Q: What does DFT-r2SCAN give for Y₃CaH₆ [R-3m, No. 166] (remark: the crystal is unstable)?
A: The energy to give off H2 is 2.22 eV per molecule.